Simulation summary

1. α-TiO [C2/m], +1% biaxial strain in the (001) plane: PBEsol strain energy 2.723 meV atom⁻¹, ⟨σ∥⟩ (tension positive) 4.064 GPa
2. Mo2W [P-3m1, #164], uniaxial [0001] strain of +3%: PBE (remark: doubtful) strain energy 12.14 meV atom⁻¹
3. wurtzite AlSb, +2.4% equibiaxial strain in (0001): PBE+D4 strain energy 12.27 meV atom⁻¹, ⟨σ∥⟩ (tension positive) 2.702 GPa
4. Ge2As2Te5 [P-3m1, #164], uniaxial [11-20] strain of +1%: rev-vdW-DF2 strain energy 0.578 meV atom⁻¹, applied uniaxial stress (σ > 0 for tension) 0.673 GPa